Within a collision-limit estimate on ωB97M(2)//PBE0-D3(BJ), the gas-phase reaction SnMe3(vinyl) → SnMe3 + vinyl (remark: not checked against measurements) is found to have a log10 of an upper bound on the high-pressure rate constant in s⁻¹ at 200 °C of -17.6, a log10 of an upper bound on the high-pressure rate constant in s⁻¹ at 300 °C of -11.2 and a log10 of an upper bound on the high-pressure rate constant in s⁻¹ at 400 °C of -6.8.
the gas-phase reaction [Sn(OH)2]2 → 2 Sn(OH)2 was studied in a collision-limit estimate on ωB97M-V//PBE0-D3(BJ) (remark: not checked against measurements), where its log10 of an upper bound on the high-pressure rate constant in s⁻¹ at 200 °C equals 1.2, its log10 of an upper bound on the high-pressure rate constant in s⁻¹ at 300 °C equals 4.2 and its log10 of an upper bound on the high-pressure rate constant in s⁻¹ at 400 °C equals 6.3.